DFT results

freestanding (010)-oriented Hf0.5Zr0.5O2 thin film 6 cation layers thick, cut from the ferroelectric orthorhombic Pca2_1 phase, polarization along the c axis, alternating Hf/Zr layers, coverage of 1 HF per 27 Å² on each surface / r²SCAN+rVV10 (remark: not checked against measurements; the bare film is only metastable; sensitive to the arrangement of H) / change in ionisation energy from the bare film (from the bulk band edge, mean of both faces): 0.43 eV
a free-standing (011) film of 8 cation layers cut from polar orthorhombic (Pca21) HfO2, polar axis c, with 1 × (O replaced by 2 Cl) on each face per 37 Å² cell / one-shot HSE06 on r²SCAN+rVV10 orbitals and geometries (remark: not checked against measurements; the bare film is only metastable; it may have no barrier to the lower form; only metastable) / change in ionisation energy from the bare film (from the bulk band edge, mean of both faces): 2.39 eV
free-standing ZrO2 slab (parent phase: antipolar orthorhombic Pbca, orientation: (100), cation layers: 6), top and bottom surfaces each with 1 H2O added per 27 Å², Miller indices of the 10.1 × 5.3 × 5.1 Å cell / r²SCAN+rVV10 (remark: not checked against measurements; the bare film is only metastable; sensitive to the arrangement of H) / change in ionisation energy from the bare film (from the bulk band edge, mean of both faces): -0.74 eV
a free-standing (110) film of 10 cation layers cut from zinc blende (F-43m) ZnO, indexed on a 4.5 × 4.5 × 4.5 Å cell, 2×2 cell, with 3 HF taken up on each face per 58 Å² cell / one-shot HSE06 on r²SCAN+rVV10 orbitals and geometries (remark: not checked against measurements; sensitive to the arrangement of H) / change in ionisation energy from the bare film (from the bulk band edge, mean of both faces): 0.29 eV
8-cation-layer free-standing (100) slab of NaCl-type GaN (Fm-3m), double-sided adsorption, 2 H2O per side per (2×2) cell of 36 Å² / one-shot HSE06 on r²SCAN+rVV10 orbitals and geometries (remark: not checked against measurements; it may have no barrier to the lower form; sensitive to the arrangement of H; only metastable) / change in ionisation energy from the bare film (from the bulk band edge, mean of both faces): -3.39 eV